Computed values

With ωB97M-V//ωB97X-D3(BJ), we obtain for the gas-phase DEA channel CoO(OH) + e⁻ → CoO + OH⁻ (remark: not checked against measurements) a thermochemical threshold energy at 0 K of 2.10 eV.